Computed values

PET-OMAD-S+D3(BJ) (machine-learned potential) predicts that indium(II) sulfide (InS) (space group No. 194) has a heat of formation of -0.59 eV per atom. When InS (Pnnm) is measured, the formation enthalpy is -138.1 kJ/mol (298.15 K).
LDA predicts that SbB5N6 (space group No. 155) (remark: doubtful: it includes the strain energy of another functional's geometry) has a heat of formation of -0.68 eV per atom.
PBEsol gives SrCaNb2O6 (space group P4/mmm) a heat of formation of -2.88 eV per atom.
MACE-MPA-0 (machine-learned potential) gives Sr4MgTi3O10 (space group No. 119) a heat of formation of -2.92 eV per atom.